Computed values

With a mean-field microkinetic model on r²SCAN+rVV10//rev-vdW-DF2 (worse than guessing on published processes), we obtain for an ABC thermal ALD process for Ir on Ir(211) (A = Ir(C₂H₄)₂(acac), B = O₂, C = H₂) (doses: 10 Pa for 2 s then 100 Pa for 10 s then 100 Pa for 10 s, with 5 s purges, acac: acetylacetonate) (remark: this model missed its lab check; every site acts as a step edge in the model; the model has no sink for the precursor's carbon, so any that stays limits growth; self-limited growth) a net Ir growth per cycle (200 °C) of 2.4 atoms/nm², a net Ir growth per cycle (300 °C) of 2.0 atoms/nm² and a net Ir growth per cycle (400 °C) of 1.9 atoms/nm².

Calculations on a Zn atom (neighbours O at 1.92, 1.94, 2.01 and 2.11 Å; nearest metal Zn at 2.67 Å; 2.46 Å from the defect) at an O vacancy (charge +2; the missing O was bonded to 5 Zn; nearest metals Zn at 2.0 Å, Zn at 2.1 Å, Zn at 2.1 Å, Zn at 2.5 Å and Zn at 2.5 Å) in amorphous indium zinc oxide with an atomic In:Zn ratio of 1:2 with DFT-r2SCAN (remark: not checked against measurements; a learned potential made the glass; includes a lasting rearrangement of the glass; without the cell's charged background, about 0.2 eV higher per unit of positive charge; with the core hole its sign may differ) yield an initial-state Zn 1s binding-energy shift (relative to its element's mean in the defect-free film) of -0.15 eV and an initial-state Zn 1s binding-energy shift (relative to the same atom without the defect) of -0.91 eV.

Calculations on the reaction CHC* → C2* + H* on Al/Ru-terminated RuAl(110) with harmonic transition-state theory on RPBE//rev-vdW-DF2 yield a log10 of the forward rate constant in s⁻¹ (200 °C) of 2.0, a log10 of the forward rate constant in s⁻¹ (300 °C) of 4.0, a log10 of the forward rate constant in s⁻¹ (400 °C) of 5.5 and a log10 of the backward rate constant in s⁻¹ (300 °C, per site at unit coverages) of 6.4.

With ωB97X-D3(BJ), we obtain for the product complex of the gas-phase protolysis Hf(N(CH3)2)4 + (CH3)3CNH2 → Hf((CH3)3CNH)(N(CH3)2)3 + HN(CH3)2 (2S+1 = 1) an entropy at 298 K and 1 bar relative to the separated reactants of -201.6 J/(mol K) and a total Hirshfeld charge on the first reactant's atoms of 0.09 e.

With G0W0@ωB97X-D3(BJ)//ωB97X-D3(BJ), we obtain for gaseous SnMe2I2 (name: diiododimethyltin) (remark: not checked against measurements) a binding energy of occupied level 8 (counted from the highest, with levels of like energy grouped) of 14.8 eV, a binding energy of occupied level 9 (counted from the highest, with levels of like energy grouped) of 15.6 eV, a binding energy of occupied level 10 (counted from the highest, with levels of like energy grouped) of 20.7 eV, a binding energy of occupied level 11 (counted from the highest, with levels of like energy grouped) of 21.2 eV, a binding energy of occupied level 12 (counted from the highest, with levels of like energy grouped) of 22.7 eV and a binding energy of occupied level 13 (counted from the highest, with levels of like energy grouped) of 22.9 eV.

Calculations on Li on Nb's site at the coherent twin boundary on (112) in Nb in Im3̄m, No. 229 (after in-plane rigid-body translation from the ideal configuration) with DFT-r2SCAN yield a Bader charge of Li (on the site nearest the fault plane) of 0.82 e, a distance from Li to its nearest atom (on the site nearest the fault plane) of 2.803 Å, a Bader charge of Li (far from the fault) of 0.82 e, a distance from Li to its nearest atom (far from the fault) of 2.849 Å and a relaxation volume (far from the fault) of -3.1 Å³.

With DFT-HSE06, we obtain for Sc at the Hf position paired with a vacant O site (Sc_Hf–Va_O) in HfZrO₄ in Pc, No. 7 (polar orthorhombic phase, Hf and Zr in alternate (001) planes, charge 0, spin 1/2, on the O site with 2 Hf and 1 Zr at a mean 2.11 Å, about C1 symmetry, nucleus: O with 1 Hf at 2.03 Å, 1 Zr at 2.13 Å and 1 Sc at 2.14 Å, 3.15 Å from the atom with the most spin) a principal ¹⁷O hyperfine value (smallest in size) of -9.32 MHz, a principal ¹⁷O hyperfine value (middle in size) of -9.47 MHz, a principal ¹⁷O hyperfine value (largest in size) of -17.8 MHz and a core-polarization part of the isotropic ¹⁷O hyperfine coupling of 1.95 MHz.

With DFT-r2SCAN, we obtain for an O atom (bonded to 1 Ga and 2 Zn; 3.91 Å from the defect) at interstitial H (charge +1; as a hydroxyl; nearest metals Ga at 2.3 Å, Ga at 2.6 Å, Ga at 2.7 Å, Ga at 3.1 Å and Ga at 3.3 Å) in amorphous gallium zinc oxide with an atomic Ga:Zn ratio of 2:1 (remark: such values missed their lab check; a learned potential made the glass; includes a lasting rearrangement of the glass) a quadrupole coupling C_Q of ¹⁷O of 3.78 MHz and a field-gradient asymmetry η of 0.51.

With r²SCAN ΔSCF on r²SCAN+rVV10 geometries, we obtain for an O atom (in CH3O; bonded to C, and to Al of the surface; accepting an H bond from O) of reacted MeOH (split into CH3O (on Al) and H (on O)) on clean amorphous Al₂O₃ (adsorbed at an areal density of 0.90/nm²) (remark: not checked against measurements; one small patch, and a learned potential made the glass; other products may be lower) a core-level O 1s binding-energy shift (relative to O bonded to H and C in gaseous MeOH) of -1.82 eV, an initial-state part of the O 1s shift (relative to O bonded to H and C in gaseous MeOH) of 0.05 eV and a final-state (screening) part of the O 1s shift (relative to O bonded to H and C in gaseous MeOH) of -1.87 eV.

Calculations on the reaction Rh(EtCp)(cod)* → Rh(EtCp)* + cod* on Rh(111) precovered with 1.3 (EtCp) per nm² (1.57 nm² cell, cod: 1,5-cyclooctadiene) with RPBE//rev-vdW-DF2 (remark: DFT didn't follow the whole path; the reactant is unbound in this method, so this means little) yield an activation barrier from the adsorbed reactant of 2.06 eV.

Calculations on an ordered monolayer of the amine C4H11N (R-NH2 → RNH2*, R = butyl) on clean Ti(0001) single-crystal surface with BEEF-vdW on rev-vdW-DF2 geometries (remark: this kind of calculation missed its lab check; r2SCAN+rVV10's magnetism here may be an artefact; at one density or more, without spin, though the layer may be magnetic) yield a packing density with the lowest energy per molecule (out of 3.85, 4.49 and 5.39) of 4.49 molecules/nm².

Calculations on the band of the rock of CH3 bonded to Si (the highest in wavenumber of 3 such; 3 modes per cell) at the reacting site before the step O-SiMe3* + Si2Cl6 → O-Si(SiCl3)Cl2* + SiMe3Cl (earlier: SiMe3(NMe2) binds at O-H and loses NMe2 as HNMe2; SiCl3 = trichlorosilyl) on α-cristobalite SiO₂(101) with a single-silanol density of 4.9 nm⁻² (cell area 1.6 nm²) with r²SCAN+rVV10 yield a share of the named motion in the band of 68 %.